Computed values

[HSE06] Mg2NbN3 [C2/m]: calculated E_g = 1.78 eV
[r2SCAN+rVV10] BaAu2Se2 [No. 92]: calculated E_g = 1.48 eV
[HSE06] NaLiMnTe2 [No. 156]: calculated E_g = 2.61 eV
[r2SCAN] calcite-type gallium borate: calculated E_g = 5.03 eV